According to BEEF-vdW on rev-vdW-DF2 geometries, an ordered monolayer of C6H6O (R-OH → RO* + H*, R = phenyl, H* on a surface anion) on pristine GaN(10-10) (Γ = 4.06 molecules nm⁻², 2/cell) (remark: this kind of calculation missed its lab check; such changes were mostly too negative) has a work function change upon coating (vacuum level shift, no band bending) of -0.27 eV.
At the r2SCAN+rVV10 on rev-vdW-DF2 geometries level, an ordered monolayer of the alcohol C10H5F17O (R-OH → RO* + H*, R = 1H,1H,2H,2H-perfluorodecyl, H* on a surface anion) on unmodified ZrO₂(001) in the monoclinic phase (Γ = 2.48 molecules nm⁻², 2/cell) (remark: this kind of calculation missed its lab check; such changes were mostly too negative; the surface may rebuild to a lower form) shows a work function change upon coating (vacuum level shift, no band bending) of -0.43 eV.
According to optB88-vdW on rev-vdW-DF2 geometries, an ordered monolayer of the phosphonic acid C11H26NO3P (R-PO(OH)2 → RPO3H* + H*, R = 11-aminoundecyl, H* on a surface anion) on bare monoclinic HfO2(001) (3.79 molecules per nm², 1 per cell) (remark: this kind of calculation missed its lab check; such changes were mostly too negative; the surface may rebuild to a lower form) has a work function change upon coating (vacuum level shift, no band bending) of -2.46 eV.
According to rev-vdW-DF2, an ordered monolayer of the amine C12H27N (R-NH2 → RNH2*, R = dodecyl) on pristine RuO₂(110) (Γ = 5.1 molecules nm⁻², 2/cell) (remark: this kind of calculation missed its lab check; r2SCAN+rVV10's magnetism here may be an artefact; such changes were mostly too negative; not every molecule is bonded to the surface; without spin, though the layer may be magnetic) has a work function change upon coating of -1.49 eV.
At the r2SCAN+rVV10 on rev-vdW-DF2 geometries level, an ordered monolayer of the phosphonic acid C11H26NO3P (R-PO(OH)2 → RPO3H* + ½ H2, R = 11-aminoundecyl) on bare Au(111) surface (Γ = 3.92 molecules nm⁻², 2/cell) (remark: this kind of calculation missed its lab check; such changes were mostly too negative; without the herringbone reconstruction) shows a work function change upon coating of -1.66 eV.
At the optB88-vdW on rev-vdW-DF2 geometries level, an ordered monolayer of the alkyne C6H10 (R-C≡CH → RCC* + ½ H2, R = butyl) on bare Al(111) surface (Γ = 4.84 molecules nm⁻², 1/cell) (remark: this kind of calculation missed its lab check; such changes were mostly too negative; noisy by about 0.05 eV; a thicker slab binds a little more weakly) shows a work function change upon coating of -1.35 eV.
According to rev-vdW-DF2, an ordered monolayer of the amine C10H6F17N (R-NH2 → RNH2*, R = 1H,1H,2H,2H-perfluorodecyl) on clean rutile GeO₂ (110) surface (Γ = 2.8 molecules nm⁻², 1/cell) (remark: this kind of calculation missed its lab check; sensitive to the slab's thickness; such changes were mostly too negative) has a work function change upon coating (vacuum level shift, no band bending) of -1.38 eV.
According to rev-vdW-DF2, an ordered monolayer of the carboxylic acid C13H26O2 (R-COOH → RCOO* + ½ H2, R = dodecyl) on pristine RuAl(110) (Γ = 3.19 molecules nm⁻², 2/cell) (remark: this kind of calculation missed its lab check; r2SCAN+rVV10's magnetism here may be an artefact; such changes were mostly too negative) has a work function change upon coating of -1.08 eV.
At the r2SCAN+rVV10 on rev-vdW-DF2 geometries level, an ordered monolayer of the alkyne C14H26 (R-C≡CH → RCC* + ½ H2, R = dodecyl) on bare Rh(111) (4.02 molecules per nm², 1 per cell) (remark: this kind of calculation missed its lab check; such changes were mostly too negative) shows a work function change upon coating of -1.45 eV.
According to r2SCAN+rVV10 on rev-vdW-DF2 geometries, an ordered monolayer of the carboxylic acid C8H8O2 (R-COOH → RCOO* + ½ H2, R = benzyl) on bare Cu(111) surface (Γ = 4.55 molecules nm⁻², 2/cell) (remark: this kind of calculation missed its lab check; such changes were mostly too negative) has a work function change upon coating of -0.87 eV.
At the BEEF-vdW on rev-vdW-DF2 geometries level, an ordered monolayer of the carboxylic acid C9H18O2 (R-COOH → RCOO* + H*, R = octyl, H* on a surface anion) on bare tetragonal SrTiO3(001), TiO2-ended (Γ = 3.3 molecules nm⁻², 1/cell) (remark: this kind of calculation missed its lab check; such changes were mostly too negative) shows a work function change upon coating (vacuum level shift, no band bending) of -0.90 eV.
According to optB88-vdW on rev-vdW-DF2 geometries, an ordered monolayer of the thiol C6HF5S (R-SH → RS* + H*, R = pentafluorophenyl, H* on a surface anion) on clean rutile TiO₂ (110) surface (Γ = 2.61 molecules nm⁻², 1/cell) (remark: this kind of calculation missed its lab check; sensitive to the slab's thickness; such changes were mostly too negative) has a work function change upon coating (vacuum level shift, no band bending) of 0.42 eV.
According to optB88-vdW on rev-vdW-DF2 geometries, an ordered monolayer of the phosphonic acid C12H11O3P (R-PO(OH)2 → RPO3H* + H*, R = biphenyl-4-yl, H* on a surface anion) on bare AlN(10-10) (4.32 molecules per nm², 2 per cell) (remark: this kind of calculation missed its lab check; such changes were mostly too negative; protons moved, so the layer isn't quite the equation's product; the molecules pull a cation off the surface, and may etch it) has a work function change upon coating (vacuum level shift, no band bending) of -1.46 eV.
According to optB88-vdW on rev-vdW-DF2 geometries, an ordered monolayer of the carboxylic acid C9H18O2 (R-COOH → RCOO* + ½ H2, R = octyl) on bare Ir(111) surface (Γ = 4.49 molecules nm⁻², 2/cell) (remark: this kind of calculation missed its lab check; such changes were mostly too negative; noisy by about 0.05 eV) has a work function change upon coating of -2.12 eV.
At the rev-vdW-DF2 level, an ordered monolayer of the sulfonic acid C8H18O3S (R-SO3H → RSO3* + H*, R = octyl, H* on a surface anion) on clean hexagonal La₂O₃(0001) (Γ = 2.99 molecules nm⁻², 2/cell) (remark: this kind of calculation missed its lab check; such changes were mostly too negative; includes a rearrangement of the surface) shows a work function change upon coating (vacuum level shift, no band bending) of -0.38 eV.
According to rev-vdW-DF2, an ordered monolayer of the carboxylic acid C3H6O2 (R-COOH → RCOO* + ½ H2, R = ethyl) on bare Ta(110) (4.35 molecules per nm², 1 per cell) (remark: this kind of calculation missed its lab check; such changes were mostly too negative; a carboxylate has bent over, and binds through its carbon too) has a work function change upon coating of -1.62 eV.